Simulation summary

We ran PBE on tetragonal NbAs (I4_1md) (remark: doubtful) and found that its computed occupied-unoccupied gap is 0.106 eV.
We ran HSE06@PBE on monoclinic SnGe5Se6 (Pm) (remark: doubtful: the step to a band edge, which was taken from another method's bands, may not hold here) and found that its computed occupied-unoccupied gap is 0.000 eV.